First-principles data

c-Si, complex formed by a sulfur substitutional and a chlorine interstitial (S_Si–Cl_i), charge 0, spin 1/2, about Cs symmetry, nucleus: Si with 4 Si at 2.35 to 2.36 Å, 5.57 Å from the atom with the most spin by r²SCAN on HSE06 geometries → atomic spin population (Voronoi partitioning) 0.021 electrons